r²SCAN gives a Zn atom (bonded to 4 O; 3.84 Å from the defect) at an O vacancy holding one H (charge -1; as H on metal; the missing O was bonded to 2 Ga and 1 Zn; nearest metals Ga at 1.6 Å, Zn at 2.0 Å, Ga at 2.9 Å, Zn at 3.0 Å and Zn at 3.3 Å) in a-GaZnO (Ga:Zn = 1:5) (remark: such values missed their lab check; a learned potential made the glass; metals trap two of the electrons, and in HSE06 such forms are almost never as stable as charge +1) a ⁶⁷Zn quadrupole coupling constant (C_Q) of 26.9 MHz and an electric field gradient asymmetry parameter of 0.46.
HSE06 on r2SCAN geometries gives a Zn atom (neighbours O at 1.88, 1.89 and 1.89 Å; nearest metal Zn at 2.74 Å; 2.58 Å from the defect) at an O vacancy (charge +2; the missing O was bonded to 2 In and 2 Zn; nearest metals Zn at 2.0 Å, In at 2.4 Å, Zn at 2.6 Å, In at 2.9 Å and Zn at 3.3 Å) in a-InZnO (In:Zn = 1:5) (remark: such values missed their lab check; a learned potential made the glass) a ⁶⁷Zn quadrupole coupling constant (C_Q) of 54.4 MHz and an electric field gradient asymmetry parameter of 0.12.
r²SCAN predicts that a Zn atom (bonded to 4 O; 2.59 Å from the defect) at interstitial H (charge +1; as a hydroxyl; nearest metals Zn at 2.4 Å, Ga at 2.4 Å, In at 2.4 Å, In at 2.5 Å and Zn at 2.6 Å) in a-In–Ga–Zn–O with cation ratio In:Ga:Zn = 5:1:3 (remark: such values missed their lab check; a learned potential made the glass) has a ⁶⁷Zn quadrupole coupling constant (C_Q) of -18.6 MHz and an electric field gradient asymmetry parameter of 0.11.
HSE06 on r2SCAN geometries gives a Zn atom (bonded to 4 O; 3.07 Å from the defect) at interstitial H (charge -1; as H on metal; nearest metals Zn at 1.7 Å, In at 2.2 Å, In at 2.4 Å, Zn at 3.1 Å and In at 3.1 Å) in a-InZnO (In:Zn = 5:1) (remark: such values missed their lab check; a learned potential made the glass; usually not the lowest form at this charge; includes a lasting rearrangement of the glass) a ⁶⁷Zn quadrupole coupling constant (C_Q) of 28.2 MHz.
r²SCAN gives a Zn atom (bonded to 4 O; 2.29 Å from the defect) at an O vacancy with two H 4.1 and 4.2 Å away (charge 0; as two H on metals; the missing O was bonded to 4 In; the metals nearest to the vacant site are In at 2.3 Å, In at 2.6 Å, In at 2.6 Å, In at 2.8 Å and Zn at 3.0 Å) in a-InZnO (In:Zn = 1:2) (remark: such values missed their lab check; a learned potential made the glass; the sign means little, as η is near 1) a ⁶⁷Zn quadrupole coupling constant (C_Q) of -24.1 MHz and an electric field gradient asymmetry parameter of 0.99.
HSE06 on r2SCAN geometries predicts that a Zn atom (bonded to 4 O at 1.88 to 2.03 Å) in a-In–Ga–Zn–O with cation ratio In:Ga:Zn = 5:1:6 (undefected host, quenched structure no. 6) (remark: such values missed their lab check; a learned potential made the glass) has a ⁶⁷Zn quadrupole coupling constant (C_Q) of -23.6 MHz.
LAK on r2SCAN geometries gives a Zn atom (bonded to 4 O; 3.41 Å from the defect) at interstitial H (charge +1; as a hydroxyl; nearest metals Ga at 2.5 Å, Zn at 2.5 Å, Zn at 2.8 Å, Ga at 3.0 Å and Zn at 3.3 Å) in a-GaZnO (Ga:Zn = 1:2) (remark: such values missed their lab check; a learned potential made the glass; includes a lasting rearrangement of the glass) a ⁶⁷Zn quadrupole coupling constant (C_Q) of 41.0 MHz.
HSE06 on r2SCAN geometries predicts that a Zn atom (bonded to 4 O; 3.91 Å from the defect) at interstitial H (charge -1; as H on metal; nearest metals Zn at 1.6 Å, Zn at 1.7 Å, Zn at 2.0 Å, Zn at 2.6 Å and Zn at 3.4 Å) in a-InZnO (In:Zn = 1:3) (remark: such values missed their lab check; a learned potential made the glass; usually not the lowest form at this charge) has a ⁶⁷Zn quadrupole coupling constant (C_Q) of 15.1 MHz.
HSE06 on r2SCAN geometries predicts that a Zn atom (bonded to 4 O; 3.26 Å from the defect) at an O vacancy with one H 2.1 Å away (charge -1; as H on metal; the missing O was bonded to 3 Ga; the metals nearest to the vacant site are Ga at 1.5 Å, Ga at 1.6 Å, Ga at 2.1 Å, Ga at 3.2 Å and Zn at 3.3 Å) in a-GaZnO (Ga:Zn = 5:1) (remark: such values missed their lab check; a learned potential made the glass; metals trap two of the electrons) has a ⁶⁷Zn quadrupole coupling constant (C_Q) of -13.9 MHz.
r²SCAN gives a Zn atom (bonded to 4 O at 1.89 to 2.01 Å) in amorphous In-Ga-Zn oxide (In:Ga:Zn = 1:3:6) (defect-free, quenched sample 7) (remark: such values missed their lab check; a learned potential made the glass) a ⁶⁷Zn quadrupole coupling constant (C_Q) of 18.4 MHz and an electric field gradient asymmetry parameter of 0.30.
r²SCAN gives a Zn atom (bonded to 4 O at 1.93 to 2.03 Å) in a-GaZnO (Ga:Zn = 1:1) (undefected host, quenched structure no. 8) (remark: such values missed their lab check; a learned potential made the glass) a ⁶⁷Zn quadrupole coupling constant (C_Q) of 21.9 MHz and an electric field gradient asymmetry parameter of 0.70.
HSE06 on r2SCAN geometries gives a Zn atom (bonded to 4 O at 1.90 to 2.06 Å) in amorphous In-Zn oxide (In:Zn = 1:1) (defect-free, quenched sample 5) (remark: such values missed their lab check; a learned potential made the glass) a ⁶⁷Zn quadrupole coupling constant (C_Q) of -24.7 MHz.
HSE06 on r2SCAN geometries predicts that a Zn atom (bonded to 4 O; 2.42 Å from the defect) at an O vacancy with one H 2.7 Å away (charge -1; as H on metal; the missing O was bonded to 4 In; the metals nearest to the vacant site are In at 1.9 Å, In at 2.3 Å, In at 2.6 Å, In at 2.7 Å and In at 2.8 Å) in a-In–Ga–Zn–O with cation ratio In:Ga:Zn = 3:1:1 (remark: such values missed their lab check; a learned potential made the glass; it may ionize in a larger cell; metals trap two of the electrons, and in HSE06 such forms are almost never as stable as charge +1) has a ⁶⁷Zn quadrupole coupling constant (C_Q) of -18.4 MHz.
r²SCAN gives a Zn atom (neighbours O at 1.92, 1.92 and 2.03 Å; H at 1.70 Å; nearest metal Ga at 2.96 Å; 1.7 Å from the defect) at an O vacancy holding one H (charge -1; as H on metal; the missing O was bonded to 2 In and 2 Zn; nearest metals Zn at 1.8 Å, Zn at 1.9 Å, In at 2.4 Å, In at 3.1 Å and Zn at 3.5 Å) in a-In–Ga–Zn–O with cation ratio In:Ga:Zn = 2:1:3 (remark: such values missed their lab check; a learned potential made the glass; the structure isn't a minimum in HSE06; it may ionize in a larger cell; metals trap two of the electrons, and in HSE06 such forms are almost never as stable as charge +1) a ⁶⁷Zn quadrupole coupling constant (C_Q) of 22.8 MHz and an electric field gradient asymmetry parameter of 0.63.
HSE06 on r2SCAN geometries predicts that a Zn atom (bonded to 4 O at 1.91 to 2.05 Å) in a-InZnO (In:Zn = 2:1) (undefected host, quenched structure no. 7) (remark: such values missed their lab check; a learned potential made the glass) has a ⁶⁷Zn quadrupole coupling constant (C_Q) of -14.0 MHz.
LAK on r2SCAN geometries predicts that a Zn atom (bonded to 4 O; 3.93 Å from the defect) at interstitial H (charge +1; as a hydroxyl; nearest metals In at 2.5 Å, In at 2.5 Å, In at 2.8 Å, In at 3.0 Å and In at 3.3 Å) in amorphous In-Ga-Zn oxide (In:Ga:Zn = 4:1:1) (remark: such values missed their lab check; a learned potential made the glass) has a ⁶⁷Zn quadrupole coupling constant (C_Q) of 24.8 MHz.
LAK on r2SCAN geometries gives a Zn atom (bonded to 4 O; 3.89 Å from the defect) at an O vacancy holding one H (charge -1; as H on metal; the missing O was bonded to 1 Ga and 2 Zn; nearest metals Zn at 1.6 Å, Ga at 1.7 Å, Zn at 2.1 Å, Zn at 3.2 Å and Ga at 3.3 Å) in a-In–Ga–Zn–O with cation ratio In:Ga:Zn = 1:1:2 (remark: such values missed their lab check; a learned potential made the glass; it may ionize in a larger cell; metals trap two of the electrons, and in HSE06 such forms are almost never as stable as charge +1) a ⁶⁷Zn quadrupole coupling constant (C_Q) of 39.0 MHz.
r²SCAN predicts that a Zn atom (bonded to 4 O; to 5 O without the defect; 2.32 Å from the defect) at an O vacancy (charge 0; the missing O was bonded to 1 Ga and 3 Zn; nearest metals Zn at 1.6 Å, Ga at 1.7 Å, Zn at 2.3 Å, Zn at 2.5 Å and In at 3.2 Å) in amorphous In-Ga-Zn oxide (In:Ga:Zn = 3:2:1) (remark: such values missed their lab check; a learned potential made the glass) has a ⁶⁷Zn quadrupole coupling constant (C_Q) of 32.4 MHz and an electric field gradient asymmetry parameter of 0.43.
r²SCAN gives a Zn atom (bonded to 4 O and 1 H; to 3 O without the defect; 2.07 Å from the defect) at an O vacancy holding one H (charge +1; as H on metal; the missing O was bonded to 2 Ga and 1 Zn; nearest metals Ga at 2.1 Å, Zn at 2.4 Å, Ga at 2.5 Å, Ga at 2.6 Å and Zn at 3.2 Å) in a-GaZnO (Ga:Zn = 2:1) (remark: such values missed their lab check; a learned potential made the glass) a ⁶⁷Zn quadrupole coupling constant (C_Q) of 37.1 MHz and an electric field gradient asymmetry parameter of 0.76.
HSE06 on r2SCAN geometries predicts that a Zn atom (bonded to 4 O; to 5 O without the defect; 2.74 Å from the defect) at an O vacancy holding one H (charge +1; as H on metal; the missing O was bonded to 2 Ga and 2 Zn; nearest metals Ga at 1.8 Å, Ga at 1.9 Å, Zn at 2.5 Å, Zn at 2.7 Å and Zn at 3.3 Å) in a-In–Ga–Zn–O with cation ratio In:Ga:Zn = 1:1:4 (remark: such values missed their lab check; a learned potential made the glass; includes a lasting rearrangement of the glass) has a ⁶⁷Zn quadrupole coupling constant (C_Q) of 21.1 MHz.
LAK on r2SCAN geometries predicts that a Zn atom (bonded to 4 O; 3.75 Å from the defect) at interstitial H (charge +1; as a hydroxyl; nearest metals Ga at 2.3 Å, Ga at 2.4 Å, Zn at 2.5 Å, Zn at 2.9 Å and Ga at 3.1 Å) in a-In–Ga–Zn–O with cation ratio In:Ga:Zn = 1:3:2 (remark: such values missed their lab check; a learned potential made the glass; includes a lasting rearrangement of the glass) has a ⁶⁷Zn quadrupole coupling constant (C_Q) of 12.3 MHz.
LAK on r2SCAN geometries gives a Zn atom (bonded to 4 O; 3.71 Å from the defect) at an O vacancy with one H 4.1 Å away (charge +1; as H on metal; the missing O was bonded to 2 Ga and 1 Zn; the metals nearest to the vacant site are Zn at 2.0 Å, Ga at 2.5 Å, Ga at 3.3 Å, In at 3.6 Å and In at 3.7 Å) in amorphous InGaZnO4 of low density (4.75 g/cm³) (remark: such values missed their lab check; a learned potential made the glass; includes a lasting rearrangement of the glass; the sign means little, as η is near 1) a ⁶⁷Zn quadrupole coupling constant (C_Q) of -28.3 MHz.
r²SCAN predicts that a Zn atom (bonded to 4 O; 2.30 Å from the defect) at an O vacancy (charge +2; the missing O was bonded to 1 In, 1 Ga and 1 Zn; nearest metals Ga at 2.0 Å, Zn at 2.3 Å, In at 2.8 Å, Ga at 3.1 Å and Zn at 3.1 Å) in a-In–Ga–Zn–O with cation ratio In:Ga:Zn = 1:4:1 (remark: such values missed their lab check; a learned potential made the glass; includes a lasting rearrangement of the glass) has a ⁶⁷Zn quadrupole coupling constant (C_Q) of 37.6 MHz and an electric field gradient asymmetry parameter of 0.83.